Calculated properties

Formula, System, Theory, Remark, Result
bare Mo(110) versus amorphous SiO2 with 4.1 Si-CH3 per nm², "initial uptake of MoCl5 after the inhibitor (dimethylamino)trimethylsilane (100 Pa; a layer with a one-molecule gap in each cell wherever it stays), precursor gas at 10 Pa", transition-state theory on rev-vdW-DF2//r²SCAN+rVV10 (no better than guessing on published processes), "this method missed its lab check on sticking probabilities; first steps on ideal surfaces, not a film's selectivity; one patch of a glass that a learned potential made; the limits are for a further step that takes 1 s or no time; the slab may have a lower form; this approach missed its lab check on selectivity; uptake on Mo(110) may be too high", lower limit of log10 of the uptake rate on Mo(110) over that on methylated SiO2 (250 °C) 18.9; lower limit of log10 of the uptake rate on Mo(110) over that on methylated SiO2 (400 °C) 15.8; lower limit of log10 of the uptake rate on Mo(110) over that on methylated SiO2 (550 °C) 13.8; upper limit of log10 of the uptake rate on Mo(110) over that on methylated SiO2 (250 °C) 22.2; upper limit of log10 of the uptake rate on Mo(110) over that on methylated SiO2 (400 °C) 18.4; upper limit of log10 of the uptake rate on Mo(110) over that on methylated SiO2 (550 °C) 16.0
clean Ru(0001), "reaction Hf(NMe2)4 → Hf(NMe2)3* + NMe2* (Hf(NMe2)4 = tetrakis(dimethylamido)hafnium) at a full inhibitor layer of HCOOH (bound by HCOOH → CHO2* + ½ H2; 7.6 per nm²), 1.57 nm² surface unit cell, gas-phase pressure of 10 Pa", transition-state theory on r²SCAN+rVV10, "not checked against measurements; from a constrained structure, not a true saddle; the final products' energy is unknown; the inhibitors move aside, over an unknown barrier; with estimated vibrations", "log10 of the net turnover frequency in s⁻¹ at 150 °C, neglecting competing reactions -53.2; log10 of the net turnover frequency in s⁻¹ at 250 °C, neglecting competing reactions -44.4; log10 of the net turnover frequency in s⁻¹ at 350 °C, neglecting competing reactions -38.3"